Computed values

Calculations on the dissociation of adsorbed Mo(CH₂CHCHCH₂)₃ into adsorbed Mo(CH₂CHCHCH₂)₂(CH₂CHCCH₂) and H on Mo(110) with optB88-vdW//rev-vdW-DF2 (remark: the same calculation in rev-vdW-DF2 missed its lab check; the barrier may be far too high, as the path may not begin at the reactant's lowest pose) yield an activation barrier relative to the adsorbed reactant of 0.90 eV.
With r2SCAN+rVV10//rev-vdW-DF2, we obtain for the reaction (CH3)2NNH2* → CH3N(CH2)NH2* + H* on Ru(0001) precovered with 1.3 hfac per nm² (1.59 nm² cell, hfac: hexafluoroacetylacetonate) (remark: the same calculation in rev-vdW-DF2 missed its lab check on clean surfaces' barriers) an activation barrier relative to the adsorbed reactant of 0.58 eV.